Simulation summary

crystal & system & theory & remark & oxygen-17 quadrupolar coupling C_Q [MHz] \\
\hline
a-InGaZnO₄ at a low density of 4.75 g/cm³ & O atom (bonded to 2 In and 1 Ga; 3.47 Å from the defect) at an O vacancy holding one H (charge -1; as H on metal; the missing O was bonded to 3 In; nearest metals In at 1.6 Å, In at 1.9 Å, In at 2.1 Å, Zn at 3.0 Å and Zn at 3.3 Å) & HSE06 on r²SCAN geometries & such values missed their lab check; a learned potential made the glass; it may ionize in a larger cell; metals trap two of the electrons, and in HSE06 such forms are almost never as stable as charge +1 & 5.35 \\